Computed values

Compound; Space group; Case; Method; Volume [Å³/atom]
NaGa4PbSb3; P-43m, cubic; -; r2SCAN+rVV10; 27.8
Y2Sc3Ni3; P4/mmm, tetragonal; -; r²SCAN; 20.0
MnRhZrO5; P21/c, monoclinic; -; r2SCAN+U; 10.8
HfAsTe; Immm, orthorhombic; -; r2SCAN+rVV10; 22.2
Cu6B12O25; P1, triclinic; -; r2SCAN+U; 8.9
TiSnSi; Cmcm, orthorhombic; -; r²SCAN; 19.0
Ni2Ga2O5; Cm, monoclinic; -; r2SCAN+U; 10.1
MoOF; Pmn21; -; r2SCAN+U; 13.0
CdOI2; I4/mmm, tetragonal; -; r2SCAN+rVV10; 25.7
Ga2AlSbTe6; R-3m, rhombohedral; -; r2SCAN+rVV10; 28.9
GaTi2SiN5; P21/c, monoclinic; -; r²SCAN; 11.3
InTa3N6; C2/m, monoclinic; -; r²SCAN; 13.4
CsBa3PbBi; Pmc21; -; r2SCAN+rVV10; 46.1
PaSn; Fm-3m, cubic; spin-restricted; r2SCAN+rVV10; 29.4
MgHfAl; Pmmn, orthorhombic; -; r²SCAN; 19.5
La7Ti4OsO21; P3c1, trigonal; -; r2SCAN+U; 12.4